Simulation summary

| compound | system | method | remark | segregation energy from the sixth atomic layer to an adatom site, negative if favourable [eV] | subsurface segregation energy from layer 6 to layer 2, negative if favored [eV] |
|---|---|---|---|---|---|
| clean Ge(111)-2×2 with adatoms | neutral Se atom on Ge's site, 1.66 nm² cell | HSE06-D3(BJ)//r2SCAN+rVV10 | r2SCAN+rVV10 missed its lab check; the dopant has lost some of that site's bonds | -2.06 | -1.74 |